First-principles data

Calculations on Ca5S4Se [C2/m] with PBEsol yield a hole mass (harmonic mean over directions) of 0.494 m_e. With r²SCAN, we obtain for a Fe-for-Pt substitution (10-fold site) in ZrPt7Ge2 [Fmmm, #69] (1 of 21 replaced) a lattice constant a of 5.678 Å, a lattice constant b of 5.694 Å, a lattice constant c of 20.29 Å, a mean distance from the doped site to its 10 nearest neighbours of 2.744 Å and a change in volume per atom of -0.286 %. With PET-OMat-S (machine-learned potential), we obtain for RbCaVI6 [P312, #149] a formation energy of -1.20 eV per atom. With HSE06, we obtain for a N-for-O substitution (site 1 of 3) in tribarium tungstate [P21/c, #14] (dopant: N, 4.17%) a lattice constant a of 6.135 Å, a lattice constant b of 6.275 Å, a lattice constant c of 10.64 Å, a mean distance from the doped site to its nearest neighbour of 1.975 Å and a change in volume per atom of 0.550 %. Calculations on SrPdAuSn2(100) surface [P4/nmm, #129] (7.0 Å thick layer) with HSEsol yield a calculated band gap of 0.00 eV. Calculations on Ti2NbPt3 [Imma, #74] with PBEsol (remark: without LO-TO splitting) yield a highest zone-center phonon frequency of 296 cm⁻¹. Calculations on ordered Zn0.4Cd0.6Se0.2Te0.8 [P1, #1] with HSE06 yield a calculated band gap of 1.74 eV. With r²SCAN, we obtain for the (010) surface of Li2PbGeS3Se [Cm] (9.2 Å film) (remark: doubtful: it includes the strain energy of another functional's geometry) a surface energy of 0.40 J/m². Calculations on YScInN3 [C2] with DD-r2SCANH yield a calculated widest gap near the Fermi level of 2.740 eV and a calculated gap between filled and empty levels of 2.740 eV. With r²SCAN, we obtain for Hf2TaNbN2 [P4mm] a calculated band gap of 0.00 eV. Calculations on Cs2NaTiF6(110) surface [Fm-3m, #225] (6.2 Å thick layer) with r²SCAN (remark: doubtful: the reference from which the result counts may be unsound) yield a surface energy of 0.31 J/m². With HSE12, we obtain for a neutral Pt vacancy (5-fold site) in Sr2RuPt3Ge4 [P-4m2] (30-atom cell) a density of states within about 0.4 eV of the Fermi level of 0.285 states/eV per atom. With mBEEF, we obtain for AgGa2Al3(010) surface [C2/m, #12] (8.7 Å thick layer) (remark: doubtful) a density of states within about 0.2 eV of the Fermi level of 0.334 states/eV per atom. Calculations on Mg2Zn3O5 [C2] with r²SCAN yield a mean electron effective mass of 0.28 electron masses. Calculations on a substitutional Li impurity (site 2 of 2) in 4H hexagonal silver (1 of 36 replaced) with PBEsol yield a substitution energy of -0.56 eV. Calculations on a Ge-for-B substitution in Li2B2S5 [Cmcm, #63] (1 of 8 replaced) with PBEsol+D3(BJ) yield a net spin moment of the cell of 1 μB and a largest spin moment on one atom of 0.149 μB. With AM05, we obtain for SrPt3Si2 [P6/mmm] a formation energy of -0.88 eV per atom. With PBEsol, we obtain for ZrIrCuGa [F-43m, #216] a volume of 15.3 Å³ per atom. Calculations on Li5CuO4(100) surface [P-1, #2] (6.6 Å thick layer) with PBEsol+U+D3(BJ) yield a calculated smallest direct gap of 1.385 eV. With r2SCAN+rVV10, we obtain for V2Mo3Cr4(10-10) surface [P-3m1, #164] (7.3 Å thick layer) a work function of 4.20 eV. With HSE03, we obtain for Ba2IrO3(010) surface [Immm, #71] (8.0 Å thick layer) a density of states within about 0.2 eV of the Fermi level of 0.374 states/eV per atom. With r2SCAN+rVV10, we obtain for a neutral O-site vacancy (2-fold site) in ordered K1.5Na0.5MoO4 [P-3m1, #164] (relative to the pure elements, supercell of 42 atoms) a formation energy of 5.11 eV. With r²SCAN, we obtain for ordered AlP0.6As0.4 [C2, #5] a calculated band gap of 1.84 eV. Calculations on ZrNb2CN2 [P-3m1, #164] with PBEsol yield an elastic constant C33 of 475.1 GPa, an elastic constant C44 of 217.8 GPa, a Poisson's ratio (Hill average) of 0.257, a longitudinal speed of sound in a polycrystal of 8.214 km/s, a transverse speed of sound in a polycrystal of 4.700 km/s and an elastic Debye temperature of 696.9 K.